PBE predicts that NbIrSi (space group F-43m) has a formation energy from the elements of -0.73 eV per atom.
r²SCAN gives ordered Ba0.5Sr0.5SiO3 (space group P21) a crystallographic density Dx of 4.14 g/cm3, a signed distance to the hull of all other phases (positive above) of 30 meV/atom and a cohesive energy Ec of 6.25 eV per atom.